Computed values

CdTi2Mo in P4/mmm by PBEsol → min. optical phonon freq. at Γ (imag. as negative) 128.0 cm⁻¹, ρab (phonon-limited, 300 K) 33.95 μΩ·cm, e-ph resistivity at 300 K (I ∥ c) 32.96 μΩ·cm, electron-phonon mass enhancement parameter λ 0.537, conduction-electron mean free path at 300 K 3.802 nm
RuB2-type osmium diboride, at 3 GPa by LDA → average DOS within approximately ±0.2 eV of the Fermi level 0.206 states/eV per atom
In5AlP6 (indium aluminum phosphide) in P3m1, no. 156 by HSE06 → calculated band gap Eg 1.72 eV
intermetallic CuAu2 in C2/m, no. 12, on the lattice of PdAu2 by PBEsol → min. optical phonon freq. at Γ (imag. as negative) 44.45 cm⁻¹
ordered Hg0.5Mg0.5Se in Pmc2_1, no. 26, +2.4% biaxial strain in the (001) plane by r²SCAN → min. optical phonon freq. at Γ (imag. as negative) 21.80 cm⁻¹
YC3O6H3 in R3m, no. 160 by HSE06+BSE → Eb (lowest direct exciton) 2.344 eV, energy of the first bright exciton 5.120 eV, refractive index at 589 nm including excitonic effects 1.782
CsSiS3 in P-1, -0.75% uniaxial strain along [100] by mTASK → calculated band gap Eg 3.79 eV
LaOs2Al2B (lanthanum osmium aluminum boride) in P4/mmm, no. 123 by optB88-vdW → average DOS within approximately ±0.2 eV of the Fermi level 0.358 states/eV per atom